At the ωB97M-V//ωB97X-D3(BJ) level, the gas-phase dissociation MoF5(NCO)⁻ → MoF5 + NCO⁻ (remark: not checked against measurements; far from the other functionals; a structure keeps a stray imaginary mode) shows a dissociation energy at 0 K of 3.14 eV. According to ωB97M-V//ωB97X-D3(BJ), the gas-phase dissociation PBr3⁺ → PBr2⁺ + Br (remark: not checked against measurements) has a dissociation energy at 0 K of 1.53 eV.